Calculations on the (01-11) Ce2O6Zr surface in P-3m1 with r2SCAN yield a specific surface energy of 0.81 J/m^2.
With r2SCAN, we obtain for the (3 1 2) AuInZr6 surface in Pm-3 a specific surface energy of 1.86 J/m^2.
With r2SCAN, we obtain for the (111) surface of Ta2N3 in Ia-3 a specific surface energy of 1.17 J/m^2.
With r2SCAN, we obtain for the (1 1 3) Fe3Ni surface in Cmmm a specific surface energy of 2.51 J/m^2.
With r2SCAN+rVV10, we obtain for the (1 0 2) BiO2Y2 surface in I4/mmm a specific surface energy of 1.03 J/m^2.
With r2SCAN, we obtain for the (1 3 -1) Hf7N16Sr8Ti surface in C2/m a specific surface energy of 0.92 J/m^2.
With r2SCAN+rVV10, we obtain for the (1 0 0) BIn7Se20 surface in Cm (remark: perhaps lowered by a distortion) a specific surface energy of 0.21 J/m^2.
Calculations on the (101) surface of MgIn16Ge7Te32 in I-4 with r2SCAN yield a specific surface energy of 0.18 J/m^2.
Calculations on the (101) surface of La2Te in I4/mmm with r2SCAN+rVV10 yield a specific surface energy of 0.93 J/m^2.
With r2SCAN+rVV10, we obtain for the (11-21) surface of ZnTe in P63mc a specific surface energy of 0.47 J/m^2. Experimentally, ZnTe (F-43m) has a surface energy of 0.56 J/m² ((110) face, fracture energy, fracture experiments).
With vdW-DF-cx, we obtain for the (0001) 1T-S2Ta surface a specific surface energy of 0.22 J/m^2.
With r2SCAN+rVV10, we obtain for the (1 0 0) Hf4LiN5 surface in I4/m a specific surface energy of 2.29 J/m^2.
With r2SCAN, we obtain for the (3 1 2) Al4InSb5 surface in I-4 a specific surface energy of 0.61 J/m^2.
With r2SCAN, we obtain for the (02-21) CaCo9Lu2 surface in R-3m a specific surface energy of 1.83 J/m^2.
With r2SCAN, we obtain for the (1 -3 2) Ag16Al15GaS24Se8 surface in P1 a specific surface energy of 0.51 J/m^2.
Calculations on the (2 0 1) CoMn3Si surface in P213 with r2SCAN yield a specific surface energy of 2.04 J/m^2.
With r2SCAN, we obtain for the (10-11) surface of SrNi2Al9 in P6/mmm (no spin) a specific surface energy of 1.15 J/m^2.
With r2SCAN, we obtain for the (0 1 0) Cl2O8Pr2Zr3 surface in Pbcn a specific surface energy of 0.62 J/m^2.
With r2SCAN+rVV10, we obtain for the (2 1 1) Cd2GeP4Sn surface in I-4 a specific surface energy of 0.89 J/m^2.
With r2SCAN, we obtain for the (110) surface of Cs3IrF7 in P4/mbm a specific surface energy of 0.21 J/m^2.
Calculations on the (2 1 2) CoGa3 surface in P42/mnm (nonmagnetic calculation) with r2SCAN yield a specific surface energy of 1.19 J/m^2.
Calculations on the (0001) surface of CsPrSe2 in R-3m with r2SCAN+rVV10 yield a specific surface energy of 0.49 J/m^2.
With r2SCAN, we obtain for the (001) surface of Sr2LuNbO6 in P21/c a specific surface energy of 1.21 J/m^2.
Calculations on the (1 1 0) Ag9Ga2Sr surface in I41/amd with r2SCAN yield a specific surface energy of 0.83 J/m^2.